InCu2Ag [Pm, No. 6] by r²SCAN => mean distance from the In site to its 12 nearest neighbours 2.821 Å
InNiPt2 [C2/m, No. 12] by LDA => mean distance from the In site to its 12 nearest neighbours 2.771 Å